| Compound | Space group | System | Functional | Result |
|---|---|---|---|---|
| Ru2Al3 | I4/mmm | Sc diffusing by the vacancy mechanism, on Al's site, paired with a vacancy of Al | r2SCAN | q_Bader(Sc) at the transition state 1.41 e; Sc magnetic moment at the saddle point 0 Bohr magnetons; V_rel (saddle point) 0.7 Å^3; shortest Sc-Ru interatomic distance at the saddle point 2.56 Å; shortest Sc-Al interatomic distance at the saddle point 2.69 Å |
| trinickel silicide | Pm-3m | Sc diffusing by the vacancy mechanism, starting from Sc on Ni's site and a vacancy of Ni, whose lowest pair has Sc moved to Si's site | r2SCAN | net atomic charge of Sc from Bader analysis, lowest-energy state 1.50 e; Sc magnetic moment in the lowest-energy configuration 0 Bohr magnetons; ground-state relaxation volume 5.0 Å^3; minimum Sc-Ni distance in the ground state 2.36 Å; minimum Sc-Si distance in the ground state 2.77 Å |
| tantalum metal | Im-3m | Sc diffusing by the vacancy mechanism, on Ta's site, paired with a vacancy of Ta | r2SCAN | net atomic charge of Sc from Bader analysis, lowest-energy state 1.32 e; Sc magnetic moment in the lowest-energy configuration 0 Bohr magnetons; ground-state relaxation volume -4.2 Å^3; minimum Sc-Ta distance in the ground state 2.87 Å |